## yttrium hexacyanocobaltate (space group P63/mmc, #194), Cu at an interstitial site
r2SCAN results
binding energy of an extra copper atom to the host lattice: -1.79 eV
V(host + one Cu atom) − V(host): 14.9 Å^3
change in the cell's net magnetic moment due to a single copper interstitial: 1 Bohr magnetons

## wurtzite magnesium telluride, Cu at an interstitial site
r2SCAN+rVV10 results
remark: may include the filling of a band
binding energy of an extra copper atom to the host lattice: -2.49 eV

## MgCdTe2 (space group P-4m2), interstitial Cu
r2SCAN+rVV10 results
remark: may include the filling of a band
binding energy of an extra copper atom to the host lattice: -2.26 eV

## NaGaO2 (space group Pbca), interstitial Cu
r2SCAN results
binding energy of an extra copper atom to the host lattice: -3.30 eV
V(host + one Cu atom) − V(host): 17.8 Å^3
change in the cell's net magnetic moment due to a single copper interstitial: 0.00 Bohr magnetons

## zircon-type ZrSiO4, Cu at an interstitial site
r2SCAN results
binding energy of an extra copper atom to the host lattice: -5.28 eV
V(host + one Cu atom) − V(host): 12.1 Å^3
change in the cell's net magnetic moment due to a single copper interstitial: 1 Bohr magnetons

## TaNb4C4 (space group I4/m, #87), Cu at an interstitial site
r2SCAN results
binding energy of an extra copper atom to the host lattice: -2.16 eV
V(host + one Cu atom) − V(host): 10.9 Å^3
change in the cell's net magnetic moment due to a single copper interstitial: 0.00 Bohr magnetons

## ordered CdTe0.8Se0.2 (space group P3m1, #156), Cu at an interstitial site
r2SCAN+rVV10 results
remark: may include the filling of a band
binding energy of an extra copper atom to the host lattice: -1.71 eV

## Hf3Ge (space group P42/n, #86), Cu at an interstitial site
r2SCAN results
binding energy of an extra copper atom to the host lattice: -1.04 eV
V(host + one Cu atom) − V(host): 14.2 Å^3
change in the cell's net magnetic moment due to a single copper interstitial: 0.00 Bohr magnetons